Calculated properties

clean (010)-oriented NiSi surface (Pnma convention, b shorter than a and c), surface Ni atom (bonded to 4 Si, and to C of the adsorbate; 0.1 Å above the adsorbate-free surface's top heavy atom) beside intact adsorbed Co(CO)3(NO), surface coverage 0.89 nm⁻² / r2SCAN on r2SCAN+rVV10 geometries (remark: the thin slab distorts; the surface is metastable, as it has a lower form; partly dissociated, with a bond stretched by over 18%; a bond of the surface opens) / Ni Bader charge (ground state) -0.29 e / final-state Bader charge of Ni, including the core-hole charge 0.04 e